Calculated properties

Si–O scission in SiO2 by F⁻(aq) with NH4⁺(aq) (cluster model: Si(OH)2F-OSi(OH)3), 3 more waters included explicitly, 1 mol dm⁻³ etchant with its components already associated, proceeds associatively / ωB97M-V/SMD//B3LYP-D4 (remark: this method missed its lab check) / Gibbs energy of the reactant complex relative to the separated reactants (25 °C) -6.4 kJ/mol / Gibbs energy of the first transition state relative to the separated reactants (Si-F forms, 25 °C) 15.6 kJ/mol / Gibbs energy of the intermediate relative to the separated reactants (adduct, 25 °C) -9.1 kJ/mol / Gibbs energy of the second transition state relative to the separated reactants (Si-O breaks, 25 °C) 50.2 kJ/mol / Gibbs energy of the product complex relative to the separated reactants (25 °C) 14.6 kJ/mol
HF-facilitated reaction of water with SiCl2(OH)-Cl that breaks the Si–Cl bond in aqueous solution, 3 extra explicit H2O, [etchant] = 1 M, associative pathway / ωB97M-V/C-PCM//B3LYP-D4 (remark: this method missed its lab check) / Gibbs energy of the reactant complex relative to the separated reactants (25 °C) 36.3 kJ/mol / Gibbs energy of the first transition state relative to the separated reactants (Si-O forms and H transfer, 25 °C) 54.6 kJ/mol / Gibbs energy of the first intermediate relative to the separated reactants (adduct, 25 °C) 35.1 kJ/mol / Gibbs energy of the second transition state relative to the separated reactants (2 H transfers, 25 °C) 43.6 kJ/mol / Gibbs energy of the second intermediate relative to the separated reactants (adduct, 25 °C) 20.7 kJ/mol / Gibbs energy of the third transition state relative to the separated reactants (Si-Cl breaks and H transfer, 25 °C) 31.8 kJ/mol
aqueous Si(OH)3-OSiH3 + OH⁻ reaction (Si–O cleavage, SiO2 cluster model), 3 extra explicit H2O, [etchant] = 1 M, associative pathway / DLPNO-CCSD(T)/CBS//B3LYP-D4 plus ωB97M-V/SMD solvation (remark: this method missed its lab check) / Gibbs energy of the reactant complex relative to the separated reactants (25 °C) -16.3 kJ/mol / Gibbs energy of the first transition state relative to the separated reactants (Si-O forms and H transfer, 25 °C) 41.6 kJ/mol / Gibbs energy of the intermediate relative to the separated reactants (adduct, 25 °C) 6.9 kJ/mol / Gibbs energy of the second transition state relative to the separated reactants (Si-O breaks, 25 °C) 30.4 kJ/mol / Gibbs energy of the product complex relative to the separated reactants (25 °C) -12.2 kJ/mol
Si–O bond cleavage by aqueous OH⁻ in the low-k organosilicate cluster model Si(OSiH3)(CH3)2-OSiH3, 3 extra explicit H2O, [etchant] = 1 M, associative pathway / ωB97M-V/SMD//B3LYP-D4 (remark: this method missed its lab check) / Gibbs energy of the reactant complex relative to the separated reactants (25 °C) 35.2 kJ/mol / Gibbs energy of the first transition state relative to the separated reactants (Si-O forms, 25 °C) 63.1 kJ/mol / Gibbs energy of the intermediate relative to the separated reactants (adduct, 25 °C) 42.4 kJ/mol / Gibbs energy of the second transition state relative to the separated reactants (Si-O breaks, 25 °C) 53.7 kJ/mol / Gibbs energy of the product complex relative to the separated reactants (25 °C) 2.1 kJ/mol
cleavage of the Si–O bond of the borosilicate glass model cluster SiF3-OB(OH)3⁻ by aqueous HF, 3 extra explicit H2O, [etchant] = 1 M, associative pathway / r2SCAN-D4/SMD//B3LYP-D4 (remark: this method missed its lab check) / Gibbs energy of the reactant complex relative to the separated reactants (25 °C) 0.2 kJ/mol / Gibbs energy of the first transition state relative to the separated reactants (Si-F forms, 25 °C) 9.9 kJ/mol / Gibbs energy of the first intermediate relative to the separated reactants (adduct, 25 °C) -21.9 kJ/mol / Gibbs energy of the second transition state relative to the separated reactants (H transfer, 25 °C) -8.0 kJ/mol / Gibbs energy of the second intermediate relative to the separated reactants (adduct, 25 °C) -8.5 kJ/mol / Gibbs energy of the third transition state relative to the separated reactants (Si-O forms, 25 °C) 2.1 kJ/mol
the aqueous cleavage of the Si-N bond of Si(NH2)2-NH in the ring Si(NH2)2NH(SiH2NH)2 (a cluster model of silicon nitride) by HF2⁻, 3 further explicit waters, etchant at 1 mol/L, associative path / PBE0-D3(BJ)/SMD//B3LYP-D4 (remark: this method missed its lab check) / Gibbs energy of the reactant complex relative to the separated reactants (25 °C) 15.6 kJ/mol / Gibbs energy of the first transition state relative to the separated reactants (Si-F forms, 25 °C) 36.5 kJ/mol / Gibbs energy of the first intermediate relative to the separated reactants (adduct, 25 °C) 6.0 kJ/mol / Gibbs energy of the second intermediate relative to the separated reactants (adduct, 25 °C) 44.9 kJ/mol / Gibbs energy of the third intermediate relative to the separated reactants (adduct, 25 °C) 16.4 kJ/mol / Gibbs energy of the fourth transition state relative to the separated reactants (Si-N breaks, 25 °C) 23.4 kJ/mol
Si-Si oxidation in the Si(SiH3)(OH)F-SiH3 silicon cluster model by H2O2(aq), explicit solvation by 3 extra waters, 1 molar etchant, oxidation in more than one elementary step / ωB97M-V/C-PCM//B3LYP-D4 (remark: this method missed its lab check) / Gibbs energy of the reactant complex relative to the separated reactants (25 °C) 22.8 kJ/mol / Gibbs energy of the intermediate relative to the separated reactants (adduct, 25 °C) 56.9 kJ/mol / Gibbs energy of the second transition state relative to the separated reactants (Si-O forms, Si-Si breaks, O-O breaks and H transfer, 25 °C) 91.3 kJ/mol / Gibbs energy of the product complex relative to the separated reactants (25 °C) -533.3 kJ/mol
Si–Ge scission in SiGe by F⁻(aq) with NH4⁺(aq) (cluster model: Si(GeH3)(OH)2-GeH3), 3 more waters included explicitly, 1 mol dm⁻³ etchant with its components already associated, proceeds associatively / ωB97M-V/C-PCM//B3LYP-D4 (remark: this method missed its lab check) / Gibbs energy of the reactant complex relative to the separated reactants (25 °C) 8.7 kJ/mol / Gibbs energy of the first transition state relative to the separated reactants (Si-F forms, 25 °C) 30.9 kJ/mol / Gibbs energy of the first intermediate relative to the separated reactants (adduct, 25 °C) 13.5 kJ/mol / Gibbs energy of the second transition state relative to the separated reactants (Si-Ge breaks, 25 °C) 27.1 kJ/mol / Gibbs energy of the second intermediate relative to the separated reactants (with the bond broken and a new group on the center, 25 °C) 4.7 kJ/mol / Gibbs energy of the third transition state relative to the separated reactants (H transfer, 25 °C) 13.4 kJ/mol
aqueous-phase Si–H bond scission by NH3 in the native silicon oxide model cluster Si(OSiH3)3-H, 3 extra explicit H2O, [etchant] = 1 M, associative pathway / ωB97M-V/C-PCM//B3LYP-D4 (remark: this method missed its lab check) / Gibbs energy of the reactant complex relative to the separated reactants (25 °C) 42.4 kJ/mol / Gibbs energy of the first transition state relative to the separated reactants (Si-N forms and Si-O forms, 25 °C) 86.0 kJ/mol / Gibbs energy of the intermediate relative to the separated reactants (adduct, 25 °C) 73.7 kJ/mol / Gibbs energy of the second transition state relative to the separated reactants (Si-H breaks and 3 H transfers, 25 °C) 140.4 kJ/mol / Gibbs energy of the product complex relative to the separated reactants (25 °C) -35.8 kJ/mol
H2PO4⁻-assisted reaction Si(OH)F2-OSiH3 + H2O (aq, Si-O cleavage, SiO2 cluster model), 3 extra explicit H2O, [etchant] = 1 M, associative pathway / PBE0-D3(BJ)/SMD//B3LYP-D4 (remark: this method missed its lab check) / Gibbs energy of the reactant complex relative to the separated reactants (25 °C) 0.5 kJ/mol / Gibbs energy of the first transition state relative to the separated reactants (Si-O forms, 25 °C) 26.2 kJ/mol / Gibbs energy of the first intermediate relative to the separated reactants (adduct, 25 °C) 14.5 kJ/mol / Gibbs energy of the second transition state relative to the separated reactants (H transfer, 25 °C) 11.9 kJ/mol / Gibbs energy of the second intermediate relative to the separated reactants (adduct, 25 °C) 7.7 kJ/mol / Gibbs energy of the third intermediate relative to the separated reactants (adduct, 25 °C) 30.8 kJ/mol
the aqueous cleavage of the Si-Si bond of SiH2-Si on an edge of a ten-atom cage cut from silicon and capped with H, as on a (100) face (a cluster model of silicon) by water, 3 further explicit waters, in pure water, direct path with no adduct / r2SCAN-D4/SMD//B3LYP-D4 (remark: this method missed its lab check) / Gibbs energy of the reactant complex relative to the separated reactants (25 °C) 20.8 kJ/mol / Gibbs energy of the intermediate relative to the separated reactants (with the bond broken and a new group on the center, 25 °C) 96.5 kJ/mol / Gibbs energy of the second transition state relative to the separated reactants (2 H transfers, 25 °C) 85.1 kJ/mol / Gibbs energy of the product complex relative to the separated reactants (25 °C) -21.9 kJ/mol
the aqueous cleavage of the Si-C bond of Si(OH)3-CH2Cl (a cluster model of a low-k film, as made or after a plasma) by OH⁻, 3 further explicit waters, etchant at 1 mol/L, associative path / DLPNO-CCSD(T)/CBS//B3LYP-D4 plus ωB97M-V/SMD solvation (remark: this method missed its lab check) / Gibbs energy of the reactant complex relative to the separated reactants (25 °C) -14.5 kJ/mol / Gibbs energy of the first transition state relative to the separated reactants (Si-O forms and H transfer, 25 °C) 44.2 kJ/mol / Gibbs energy of the intermediate relative to the separated reactants (adduct, 25 °C) 8.8 kJ/mol / Gibbs energy of the second transition state relative to the separated reactants (Si-C breaks and H transfer, 25 °C) 79.1 kJ/mol / Gibbs energy of the product complex relative to the separated reactants (25 °C) -110.5 kJ/mol
wet-etch step in which aqueous F⁻ with NH4⁺ cleaves the Si-Si bond of Si(SiH3)F2-SiH3 (cluster model of Si), 3 more waters included explicitly, 1 mol dm⁻³ etchant with its components already associated, proceeds associatively / PBE0-D3(BJ)/SMD//B3LYP-D4 (remark: this method missed its lab check) / Gibbs energy of the reactant complex relative to the separated reactants (25 °C) 27.2 kJ/mol / Gibbs energy of the first intermediate relative to the separated reactants (adduct, 25 °C) -5.9 kJ/mol / Gibbs energy of the second transition state relative to the separated reactants (Si-O forms and Si-Si breaks, 25 °C) 63.7 kJ/mol / Gibbs energy of the second intermediate relative to the separated reactants (with the bond broken and a new group on the center, 25 °C) 49.6 kJ/mol / Gibbs energy of the product complex relative to the separated reactants (25 °C) -105.8 kJ/mol
the aqueous cleavage of the Ga-Sb bond of Ga(OH)2(H2O)-SbH2 (a cluster model of GaSb) by H3PO4, 3 further explicit waters, etchant at 1 mol/L, a path on which the metal first binds the new group / ωB97M-V/SMD//B3LYP-D4 (remark: this method missed its lab check; includes the metal's uptake of water; the metal may hold too few waters) / Gibbs energy of the reactant complex relative to the separated reactants (25 °C) -20.8 kJ/mol / Gibbs energy of the first transition state relative to the separated reactants (Ga-O forms, 25 °C) 10.0 kJ/mol / Gibbs energy of the first intermediate relative to the separated reactants (with the bond whole and a new group other than water on the metal, 25 °C) -28.9 kJ/mol / Gibbs energy of the second transition state relative to the separated reactants (2 H transfers, 25 °C) 62.5 kJ/mol / Gibbs energy of the second intermediate relative to the separated reactants (with the bond whole and a new group other than water on the metal, 25 °C) 22.8 kJ/mol / Gibbs energy of the third transition state relative to the separated reactants (Ga-Sb breaks, 25 °C) 35.8 kJ/mol
In-O bond breaking by HF(aq) plus H3O⁺(aq) in In2O3 modeled as an In(OH)2(H2O)-OIn(OH)2(H2O) cluster, 3 additional explicit water molecules, 1 M preassociated etchant, incoming ligand binds to the metal first / ωB97M-V/SMD//B3LYP-D4 (remark: this method missed its lab check; includes the metal's uptake of water; the metal may hold too few waters; forms with a further bridge, which can be much lower, were left out) / Gibbs energy of the reactant complex relative to the separated reactants (25 °C) -134.1 kJ/mol / Gibbs energy of the first transition state relative to the separated reactants (In-F forms, 25 °C) -96.1 kJ/mol / Gibbs energy of the intermediate relative to the separated reactants (with the bond whole and a new group other than water on the metal, 25 °C) -133.0 kJ/mol / Gibbs energy of the second transition state relative to the separated reactants (In-O breaks and H transfer, 25 °C) -69.6 kJ/mol / Gibbs energy of the product complex relative to the separated reactants (25 °C) -85.3 kJ/mol
the aqueous cleavage of the Ge-O bond of GeH(GeH3)2-OH (a cluster model of germanium) by F⁻, 3 further explicit waters, etchant at 1 mol/L, associative path / LC-ωPBE-D3(BJ)/SMD//B3LYP-D4 (remark: this method missed its lab check) / Gibbs energy of the reactant complex relative to the separated reactants (25 °C) 28.4 kJ/mol / Gibbs energy of the first intermediate relative to the separated reactants (adduct, 25 °C) 52.3 kJ/mol / Gibbs energy of the second intermediate relative to the separated reactants (adduct, 25 °C) 81.4 kJ/mol / Gibbs energy of the product complex relative to the separated reactants (25 °C) 52.4 kJ/mol
breaking of the germanium-germanium bond in Ge(GeH3)(OH)2-GeH3 (a molecular model of germanium) by the NH2O⁻ ion in water, 3 extra explicit H2O, [etchant] = 1 M, associative pathway / LC-ωPBE-D3(BJ)/SMD//B3LYP-D4 (remark: this method missed its lab check) / Gibbs energy of the reactant complex relative to the separated reactants (25 °C) -2.6 kJ/mol / Gibbs energy of the first intermediate relative to the separated reactants (adduct, 25 °C) 14.3 kJ/mol / Gibbs energy of the second transition state relative to the separated reactants (Ge-Ge breaks, 25 °C) 67.6 kJ/mol / Gibbs energy of the second intermediate relative to the separated reactants (with the bond broken and a new group on the center, 25 °C) 58.0 kJ/mol / Gibbs energy of the third transition state relative to the separated reactants (H transfer, 25 °C) 79.5 kJ/mol / Gibbs energy of the product complex relative to the separated reactants (25 °C) 0.9 kJ/mol
aqueous cleavage of the Ga-N bond of Ga(OH)2(H2O)-NHGa(OH)2(H2O) (a cluster model of GaN) by H2O2 (keeping its O-O bond), explicit solvation by 3 further H2O, 1 mol dm⁻³ etchant, mechanism in which the metal first coordinates the new ligand / ωB97M-V/C-PCM//B3LYP-D4 (remark: this method missed its lab check; includes the metal's uptake of water; the metal may hold too few waters; forms with a further bridge, which can be much lower, were left out) / Gibbs energy of the reactant complex relative to the separated reactants (25 °C) -2.2 kJ/mol / Gibbs energy of the first transition state relative to the separated reactants (Ga-O forms and H transfer, 25 °C) 26.9 kJ/mol / Gibbs energy of the intermediate relative to the separated reactants (with the bond whole and a new group other than water on the metal, 25 °C) 2.5 kJ/mol / Gibbs energy of the second transition state relative to the separated reactants (Ga-N breaks, 25 °C) 55.5 kJ/mol / Gibbs energy of the product complex relative to the separated reactants (25 °C) -14.2 kJ/mol
Si nitride Si-N bond cleavage by HF2⁻ (Si(NHSiH3)2F-NHSiH3 cluster, aqueous phase), 3 extra explicit H2O, [etchant] = 1 M, associative pathway / PBE0-D3(BJ)/SMD//B3LYP-D4 (remark: this method missed its lab check) / Gibbs energy of the reactant complex relative to the separated reactants (25 °C) 21.5 kJ/mol / Gibbs energy of the first transition state relative to the separated reactants (Si-F forms, 25 °C) 45.7 kJ/mol / Gibbs energy of the first intermediate relative to the separated reactants (adduct, 25 °C) 20.4 kJ/mol / Gibbs energy of the second transition state relative to the separated reactants (2 H transfers, 25 °C) 33.4 kJ/mol / Gibbs energy of the second intermediate relative to the separated reactants (adduct, 25 °C) 7.3 kJ/mol / Gibbs energy of the third transition state relative to the separated reactants (Si-N breaks, 25 °C) 22.7 kJ/mol
ethylenediamine-assisted hydrolysis of the Si–O bond in Si(OH)2F-OSi(OH)3 (SiO2 cluster model) in aqueous solution, 3 extra explicit H2O, [etchant] = 1 M, associative pathway / LC-ωPBE-D3(BJ)/SMD//B3LYP-D4 (remark: this method missed its lab check) / Gibbs energy of the reactant complex relative to the separated reactants (25 °C) -24.8 kJ/mol / Gibbs energy of the first transition state relative to the separated reactants (Si-O forms and H transfer, 25 °C) 14.3 kJ/mol / Gibbs energy of the intermediate relative to the separated reactants (adduct, 25 °C) -19.1 kJ/mol / Gibbs energy of the second transition state relative to the separated reactants (Si-O breaks and H transfer, 25 °C) 21.1 kJ/mol / Gibbs energy of the product complex relative to the separated reactants (25 °C) -8.2 kJ/mol
aqueous cleavage of the Si-O bond of Si(CH3)3-OSi(OH)3 (a cluster model of a silylated oxide or low-k film) by NH2OH (by its O), 3 more waters included explicitly, 1 mol dm⁻³ etchant, proceeds directly with no adduct / r2SCAN-D4/SMD//B3LYP-D4 (remark: this method missed its lab check) / Gibbs energy of the reactant complex relative to the separated reactants (25 °C) 9.0 kJ/mol / Gibbs energy of the transition state relative to the separated reactants (Si-O forms and Si-O breaks, 25 °C) 116.7 kJ/mol / Gibbs energy of the product complex relative to the separated reactants (25 °C) 30.9 kJ/mol
reaction of H2SO4 with Si(OSiH3)(OH)2–OSiH3 (model compound for SiO2) that cleaves the Si–O linkage in aqueous solution, 3 more waters included explicitly, 1 mol dm⁻³ etchant with its components already associated, proceeds associatively / LC-ωPBE-D3(BJ)/SMD//B3LYP-D4 (remark: this method missed its lab check) / Gibbs energy of the reactant complex relative to the separated reactants (25 °C) 14.3 kJ/mol / Gibbs energy of the first transition state relative to the separated reactants (Si-O forms and 2 H transfers, 25 °C) 69.1 kJ/mol / Gibbs energy of the intermediate relative to the separated reactants (adduct, 25 °C) 64.2 kJ/mol / Gibbs energy of the second transition state relative to the separated reactants (Si-O breaks, 25 °C) 72.1 kJ/mol / Gibbs energy of the product complex relative to the separated reactants (25 °C) 37.4 kJ/mol
the aqueous cleavage of the Si-Si bond of SiH2(OH)-Si(SiH3)2GeH3 (a cluster model of SiGe) by OH⁻, 3 further explicit waters, etchant at 1 mol/L, associative path / ωB97M-V/C-PCM//B3LYP-D4 (remark: this method missed its lab check) / Gibbs energy of the reactant complex relative to the separated reactants (25 °C) -13.1 kJ/mol / Gibbs energy of the first transition state relative to the separated reactants (Si-O forms, 25 °C) 36.1 kJ/mol / Gibbs energy of the first intermediate relative to the separated reactants (adduct, 25 °C) -3.9 kJ/mol / Gibbs energy of the second transition state relative to the separated reactants (Si-Si breaks, 25 °C) -4.0 kJ/mol / Gibbs energy of the second intermediate relative to the separated reactants (with the bond broken and a new group on the center, 25 °C) -55.8 kJ/mol / Gibbs energy of the third transition state relative to the separated reactants (H transfer, 25 °C) -24.5 kJ/mol
aqueous cleavage of the B-O bond of B(OH)2-OSi(OH)3 (a cluster model of borosilicate glass) by OH⁻ with N(CH3)4⁺, 3 more waters included explicitly, 1 mol dm⁻³ etchant with its components already associated, proceeds associatively / r2SCAN-D4/SMD//B3LYP-D4 (remark: this method missed its lab check) / Gibbs energy of the reactant complex relative to the separated reactants (25 °C) -34.3 kJ/mol / Gibbs energy of the first transition state relative to the separated reactants (B-O forms and H transfer, 25 °C) 0.4 kJ/mol / Gibbs energy of the intermediate relative to the separated reactants (adduct, 25 °C) -34.2 kJ/mol / Gibbs energy of the second transition state relative to the separated reactants (B-O breaks, 25 °C) -0.7 kJ/mol / Gibbs energy of the product complex relative to the separated reactants (25 °C) -36.7 kJ/mol
cleavage of the SiF2-Si backbond by HF2⁻ in water on an edge of the H-capped Si10 cage model of Si(100), 3 extra explicit H2O, [etchant] = 1 M, associative pathway / ωB97M-V/SMD//B3LYP-D4 (remark: this method missed its lab check) / Gibbs energy of the reactant complex relative to the separated reactants (25 °C) 20.1 kJ/mol / Gibbs energy of the first transition state relative to the separated reactants (Si-F forms, 25 °C) 22.0 kJ/mol / Gibbs energy of the first intermediate relative to the separated reactants (adduct, 25 °C) -3.9 kJ/mol / Gibbs energy of the second intermediate relative to the separated reactants (with the bond broken and a new group on the center, 25 °C) 30.1 kJ/mol / Gibbs energy of the third transition state relative to the separated reactants (H transfer, 25 °C) 33.3 kJ/mol / Gibbs energy of the product complex relative to the separated reactants (25 °C) -125.6 kJ/mol
Si-N bond breaking by HF(aq) plus H3O⁺(aq) in SiCN modeled as a Si(OH)3-NHCH3 cluster, 3 more waters included explicitly, 1 mol dm⁻³ etchant with its components already associated, proceeds associatively / PBE0-D3(BJ)/SMD//B3LYP-D4 (remark: this method missed its lab check) / Gibbs energy of the reactant complex relative to the separated reactants (25 °C) -38.4 kJ/mol / Gibbs energy of the first transition state relative to the separated reactants (Si-F forms and H transfer, 25 °C) -15.5 kJ/mol / Gibbs energy of the intermediate relative to the separated reactants (adduct, 25 °C) -67.6 kJ/mol / Gibbs energy of the second transition state relative to the separated reactants (Si-N breaks and H transfer, 25 °C) -29.1 kJ/mol / Gibbs energy of the product complex relative to the separated reactants (25 °C) -120.9 kJ/mol
aqueous SiF3-OSi(OH)3 + H2F3⁻ reaction (Si–O cleavage, SiO2 cluster model), 3 extra explicit H2O, [etchant] = 1 M, associative pathway / LC-ωPBE-D3(BJ)/SMD//B3LYP-D4 (remark: this method missed its lab check) / Gibbs energy of the reactant complex relative to the separated reactants (25 °C) 8.6 kJ/mol / Gibbs energy of the first transition state relative to the separated reactants (Si-F forms, 25 °C) 17.6 kJ/mol / Gibbs energy of the first intermediate relative to the separated reactants (adduct, 25 °C) -19.4 kJ/mol / Gibbs energy of the second transition state relative to the separated reactants (Si-F forms and H transfer, 25 °C) 1.8 kJ/mol / Gibbs energy of the second intermediate relative to the separated reactants (adduct, 25 °C) -21.3 kJ/mol / Gibbs energy of the third intermediate relative to the separated reactants (adduct, 25 °C) -28.6 kJ/mol
aqueous cleavage of the Sn-O bond of Sn(CH3)(OH)2-OSn(OH)2CH3 (a cluster model of a tin-oxo resist) by HO2⁻ (keeping its O-O bond), explicit solvation by 3 further H2O, 1 mol dm⁻³ etchant, mechanism in which the metal first coordinates the new ligand / ωB97M-V/SMD//B3LYP-D4 (remark: this method missed its lab check; includes the metal's uptake of water; the metal may hold too few waters; forms with a further bridge, which can be much lower, were left out) / Gibbs energy of the reactant complex relative to the separated reactants (25 °C) -35.0 kJ/mol / Gibbs energy of the first transition state relative to the separated reactants (Sn-O forms, 25 °C) -24.8 kJ/mol / Gibbs energy of the first intermediate relative to the separated reactants (with the bond whole and a new group other than water on the metal, 25 °C) -34.7 kJ/mol / Gibbs energy of the second transition state relative to the separated reactants (2 H transfers, 25 °C) -16.1 kJ/mol / Gibbs energy of the second intermediate relative to the separated reactants (with the bond whole and a new group other than water on the metal, 25 °C) -48.9 kJ/mol / Gibbs energy of the product complex relative to the separated reactants (25 °C) -22.3 kJ/mol
aqueous cleavage of the Sn-O bond of Sn(OH)3-OGa(OH)2(H2O) (a cluster model of an oxide of In, Ga, Zn or Sn, such as IGZO or ITO) by acid hydrolysis with H3O⁺, hydrolytic pathway, 1 M etchant, 3 added explicit waters / r2SCAN-D4/SMD//B3LYP-D4 (remark: this method missed its lab check; includes the metal's uptake of water; the metal may hold too few waters; forms with a further bridge, which can be much lower, were left out) / Gibbs energy of the reactant complex relative to the separated reactants (25 °C) -74.4 kJ/mol / Gibbs energy of the transition state relative to the separated reactants (Sn-O breaks and H transfer, 25 °C) -33.7 kJ/mol / Gibbs energy of the product complex relative to the separated reactants (25 °C) -66.7 kJ/mol
wet-etch step in which aqueous F⁻ with NH4⁺ cleaves the Si-Si bond of Si(SiH3)2(OH)-SiH3 (cluster model of Si), 3 more waters included explicitly, 1 mol dm⁻³ etchant with its components already associated, proceeds associatively / ωB97M-V/C-PCM//B3LYP-D4 (remark: this method missed its lab check) / Gibbs energy of the reactant complex relative to the separated reactants (25 °C) 18.9 kJ/mol / Gibbs energy of the first transition state relative to the separated reactants (Si-F forms, 25 °C) 44.3 kJ/mol / Gibbs energy of the first intermediate relative to the separated reactants (adduct, 25 °C) 34.3 kJ/mol / Gibbs energy of the second intermediate relative to the separated reactants (with the bond broken and a new group on the center, 25 °C) 62.8 kJ/mol / Gibbs energy of the product complex relative to the separated reactants (25 °C) -61.7 kJ/mol
the aqueous oxidation of the Si-Si bond of SiH2(OH)-SiH2OH (a cluster model of silicon) by H2O2, 3 further explicit waters, etchant at 1 mol/L, multistep oxidation / DLPNO-CCSD(T)/CBS//B3LYP-D4 plus ωB97M-V/SMD solvation (remark: this method missed its lab check) / Gibbs energy of the reactant complex relative to the separated reactants (25 °C) 22.8 kJ/mol / Gibbs energy of the first intermediate relative to the separated reactants (adduct, 25 °C) 96.8 kJ/mol / Gibbs energy of the second intermediate relative to the separated reactants (adduct, 25 °C) 39.5 kJ/mol / Gibbs energy of the third transition state relative to the separated reactants (2 Si-O bonds form, Si-Si breaks, O-O breaks and 2 H transfers, 25 °C) 82.6 kJ/mol / Gibbs energy of the product complex relative to the separated reactants (25 °C) -567.7 kJ/mol
the aqueous cleavage of the Zr-O bond of Zr(OH)3-OZr(OH)3 (a cluster model of ZrO2) by H2PO4⁻, 3 further explicit waters, etchant at 1 mol/L, a path on which the metal first binds the new group / LC-ωPBE-D3(BJ)/SMD//B3LYP-D4 (remark: this method missed its lab check; includes the metal's uptake of water; the metal may hold too few waters; forms with a further bridge, which can be much lower, were left out) / Gibbs energy of the reactant complex relative to the separated reactants (25 °C) -63.4 kJ/mol / Gibbs energy of the first transition state relative to the separated reactants (Zr-O forms, 25 °C) -36.9 kJ/mol / Gibbs energy of the first intermediate relative to the separated reactants (with the bond whole and a new group other than water on the metal, 25 °C) -108.9 kJ/mol / Gibbs energy of the second transition state relative to the separated reactants (H transfer, 25 °C) -74.9 kJ/mol / Gibbs energy of the second intermediate relative to the separated reactants (with the bond whole and a new group other than water on the metal, 25 °C) -104.4 kJ/mol / Gibbs energy of the third transition state relative to the separated reactants (Zr-O forms, 25 °C) -101.9 kJ/mol